First-principles data

With DFT-HSE06, we obtain for a neutral Ni antisite on the Au site (NiAu) in La<sub>2</sub>Ni<sub>3</sub>AuAs<sub>4</sub> (P-4m2, #115) (40-atom simulation cell) a near-Fermi-level density of states (DOS, window half-width ≈ 0.4 eV) of 0.312 states/eV per atom.

Calculations on BaAgSn (P4/nmm, #129) with SevenNet-l3i5 (machine-learned potential) yield a mean atomic volume of 32.4 Å³ per atom.

Calculations on the (010) surface of Sc6Zn5Sn (Cmmm) (21.3 Å film) with HSEsol yield a WF of 3.86 eV.

Calculations on a neutral Sr vacancy (VSr) in Sr<sub>2</sub>Ag<sub>2</sub>ZrS<sub>5</sub> (C2/m, #12) (30-atom supercell, referenced to the pure elements) with rev-vdW-DF2 yield an E<sub>f</sub> of 5.82 eV.